optB88-vdW//rev-vdW-DF2 predicts that CH3C(CH2)(CH3)NH2 adsorbed on Rh(111) (remark: the same calculation in rev-vdW-DF2 missed its lab check) has a formation energy (against CH4(g), NH3(g) and H2(g)) of 1.62 eV.

HSE06 hybrid DFT gives N on O's site in amorphous In-Ga-Zn oxide (In:Ga:Zn = 3:2:1) (at an O site originally bonded to Ga at 1.97 Å, In at 2.12 Å, In at 2.19 Å, In at 2.22 Å, Fermi level at the conduction band minimum, against ½N2 and ½O2) (remark: a learned potential made the glass; not checked against measurements, and a related check on crystals missed; a single hole may be bound too weakly; one site in one model) a formation energy (charge 0) of 4.72 eV.

r2SCAN+rVV10//rev-vdW-DF2 predicts that BC adsorbed on Al/Ir-terminated IrAl(110) (remark: the same calculation in rev-vdW-DF2 missed its lab check) has a formation energy (against BH3(g), CH4(g) and H2(g)) of 1.28 eV.

optB88-vdW//rev-vdW-DF2 predicts that CH₃NC(CH₂)NCH₂ adsorbed on the (111) facet of NiSi₂ with Si as the terminating layer (remark: the same calculation in rev-vdW-DF2 missed its lab check) has a formation energy (against CH4(g), NH3(g) and H2(g)) of 4.00 eV.

optB88-vdW//rev-vdW-DF2 gives CH3C adsorbed on Al-terminated RuAl(100) (remark: the same calculation in rev-vdW-DF2 missed its lab check) a formation energy (against CH4(g) and H2(g)) of 2.68 eV.

optB88-vdW//rev-vdW-DF2 gives CCHCHCHC adsorbed on the (110) facet of Al₃Ti with Al as the terminating layer (remark: the same calculation in rev-vdW-DF2 missed its lab check) a formation energy (against CH4(g) and H2(g)) of 6.14 eV.

HSE06 hybrid DFT predicts that N on O's site in amorphous InGaZnO4 of low density (4.75 g/cm³) (at an O site originally bonded to Ga at 1.83 Å, Ga at 1.85 Å, Zn at 1.90 Å, Fermi level at the conduction band minimum, against ½N2 and ½O2) (remark: a learned potential made the glass; not checked against measurements, and a related check on crystals missed; one site in one model) has a formation energy (charge -1) of 4.37 eV.

rev-vdW-DF2 gives PO adsorbed on CoSi(100) exposing both Co and Si atoms (remark: this method missed its lab check) a formation energy (against H2O(g), PH3(g) and H2(g)) of -1.22 eV.

RPBE on r2SCAN geometries predicts that a neutral Ti vacancy (V_{Ti}) in TiSi₂ (titanium disilicide) (Fddd) (chemical potentials bounded by the elemental phases or spontaneous vacancy formation, competing compounds not considered) (remark: not checked against measurements) has a formation energy (Ti-rich) of 3.81 eV and a formation energy (Si-rich) of 2.26 eV.

PBEsol on r2SCAN geometries predicts that amorphous Hf₄₁Si₁₁N₄₈ with an Hf vacancy (sample mean, one value per site) (remark: not checked against measurements; a learned potential made the glass; sites were chosen for an easy hop of the host's atom) has a formation energy (against bulk Hf) of 3.15 eV.

HSE06 hybrid DFT gives F_O in amorphous In-Ga-Zn-O (In:Ga:Zn = 4:1:1) (on O site, pre-defect bond distances 2.02 Å to Zn and 2.16/2.16/2.39 Å to In, EC − EF = 0, w.r.t. ½F₂ and ½O₂) (remark: a learned potential made the glass; not checked against measurements; one site in one model) a formation energy (charge +1) of -1.34 eV.

DD-PBE0 predicts that fluorine interstitial (F_i) in amorphous In-Ga oxide with In:Ga = 1:2 (site where it relaxes to a fluoride ion in the -1 charge state, F coordinated to Ga (1.95 Å) and In (2.11 Å), Fermi level at the CBM, relative to ½F₂) (remark: a learned potential made the glass; not checked against measurements; one site in one model) has a formation energy (charge -1) of -4.12 eV.

optB88-vdW//rev-vdW-DF2 predicts that atomic Si adsorbed on Si-terminated Mo3Si(110) (remark: the same calculation in rev-vdW-DF2 missed its lab check) has a formation energy (against SiH4(g) and H2(g)) of -0.39 eV.

RPBE//rev-vdW-DF2 gives O* on Ru(10-15) with 8.9 pre-adsorbed CO* per nm² (1.35 nm² surface supercell) (remark: the same calculation in rev-vdW-DF2 missed its lab check on clean surfaces; the layer rearranges into a higher form than its reference, and a lower one may exist; the search may have missed a lower arrangement of the layer) a formation energy (against H2O(g) and H2(g)) of 0.65 eV and a change in adsorption energy from the clean surface (positive if weaker) of 1.11 eV.

HSE06 hybrid DFT predicts that a Ge vacancy near the interface of coherently strained Si₀.₇₅Ge₀.₂₅ on a Si(001) substrate (2.1 Å into the Si0.75Ge0.25 from interface 1, at a site bonded to 4 Si, Fermi level at the VBM of Si0.75Ge0.25, against Ge) (remark: one site in one model; not checked against measurements) has a formation energy (charge -2) of 5.09 eV.

rev-vdW-DF2 gives SiCl₂CH₂CHCH₂(ads) on PtSi(011) (b < a < c setting) with outermost Si layer (remark: this method missed its lab check) a formation energy (against CH4(g), SiH4(g), HCl(g) and H2(g)) of -0.86 eV.

DD-PBE0 gives interstitial F in amorphous In-Zn oxide (In:Zn = 1:5) (at a site where it rests at charge -1 as a fluoride ion, with F bonded to Zn at 2.07 Å, Zn at 2.10 Å, Zn at 2.31 Å, Fermi level at the conduction band minimum, against ½F2) (remark: a learned potential made the glass; not checked against measurements; one site in one model) a formation energy (charge -1) of -2.83 eV.

r2SCAN+rVV10//rev-vdW-DF2 predicts that Ir(CH3C(O)CHC(CH2)O) adsorbed on Si-terminated IrSi(011) (axes b < a < c) (remark: the same calculation in rev-vdW-DF2 missed its lab check) has a formation energy (against Ir(s), CH4(g), H2O(g) and H2(g)) of 5.26 eV.

r2SCAN+rVV10//rev-vdW-DF2 gives COH adsorbed on Al₃Sc(111) exposing both Al and Sc atoms (remark: the same calculation in rev-vdW-DF2 missed its lab check) a formation energy (against CH4(g), H2O(g) and H2(g)) of 2.37 eV.

HISS gives self-localized holes in the peroxide configuration (q = +2) in an amorphous In-Zn-O network with 5 In to every 1 Zn (located within a few Å of an O atom contributing to the VBM, whose bonds were originally 1.90 Å to Zn and 2.09 and 2.22 Å to In, εF at the CBM, relative to the defect-free host) (remark: a learned potential made the glass; not checked against measurements, and a related check on crystals missed; one site in one model) a formation energy (charge +2) of 2.87 eV.

optB88-vdW//rev-vdW-DF2 gives CH₂N bound to the (001) face of β-Mo₂N terminated by both molybdenum and nitrogen (remark: the same calculation in rev-vdW-DF2 missed its lab check) a formation energy (against CH4(g), NH3(g) and H2(g)) of 0.30 eV.

optB88-vdW//rev-vdW-DF2 predicts that CH2CHCH adsorbed on Hf/N-terminated HfN(100) (remark: the same calculation in rev-vdW-DF2 missed its lab check) has a formation energy (against CH4(g) and H2(g)) of 2.42 eV.

optB88-vdW//rev-vdW-DF2 predicts that CH₃CHOH on Ni(111) (remark: the same calculation in rev-vdW-DF2 missed its lab check) has a formation energy (against CH4(g), H2O(g) and H2(g)) of 1.56 eV.

HSE06 hybrid DFT predicts that the hydrogen interstitial (H_i) in the vicinity of the interface between HfO₂/SiO₂ and Si₀.₅Ge₀.₅(001) coherently strained to silicon (3.0 Å into the amorphous SiO2 from interface 2, the first interface of SiO2 with HfO2, bonded to 1 O at charge +1, bonded to 1 Si at charge -1, Fermi level at the VBM of Si0.5Ge0.5, against H2 molecules) (remark: one site in one model; not checked against measurements) has a formation energy (charge -1) of 0.76 eV.